compound, symmetry, functional, remark, closest atom–atom distance [Å]
wolframite-type MnMoO4, P2/c, DFT (PBE), not the ground state, 1.807
θ-Al2O3, C2/m, DFT (PBE), -, 1.771
SSb2SeTe, "P21/m, No. 11", DFT (PBEsol), -, 2.589
GeSeSn2Te2, "P21/m, No. 11", DFT (PBE), -, 2.704
AlCu2InO4, "C2/m, No. 12", DFT (LDA), -, 1.815
CN3Zr4, "C2/m, No. 12", DFT (PBEsol), -, 2.277
Al9Ir2, "P21/c, No. 14", DFT (PBE), -, 2.471
NiRuSi4, "C2/m, No. 12", DFT (PBE), -, 2.298
GeSiTi, "C2/c, No. 15", DFT (LDA), -, 2.538
AlAs2In2P, "Cm, No. 8", DFT (LDA), -, 2.348
magnesium metavanadate, "C2/m, No. 12", DFT (PBEsol), -, 1.635
GeSiTi2, "C2/m, No. 12", DFT (PBE), -, 2.615
AlIn4P3Sb2, "Cm, No. 8", DFT (PBEsol), -, 2.374
Al5In2, "C2/m, No. 12", DFT (LDA), -, 2.720
Cd3SSeTe, "Cm, No. 8", DFT (PBEsol), -, 2.529
Cd2MgTe4Zn, "Cm, No. 8", DFT (PBE), -, 2.682